Simulation summary

| crystal | space group | functional | ΔHf [eV per atom] |
|---|---|---|---|
| ScAl(BO3)2 | R-3 | DFT-HSE06 | -3.0 |